NiHfGe (Pnma, orthorhombic), temperature: 300; a constant relaxation time in r2SCAN with spin-orbit coupling; intrinsic (undoped) thermoelectric power at 300 K: -42 μV K⁻¹
SnCdAg$_{2}$TeSe$_{3}$ (Cm, monoclinic), temperature: 300; a constant relaxation time in r2SCAN with spin-orbit coupling; intrinsic (undoped) thermoelectric power at 300 K: -93 μV K⁻¹